[r2SCAN meta-GGA] monoclinic CuLiSi4P6 (Cm): average distance d_avg from Cu to the 4 nearest atoms = 2.285 Å, average distance d_avg from Li to the 4 nearest atoms = 2.373 Å
[r2SCAN meta-GGA] triclinic Ag3CuGe2Se2Te4 (P1): average distance d_avg from Cu to the 4 nearest atoms = 2.538 Å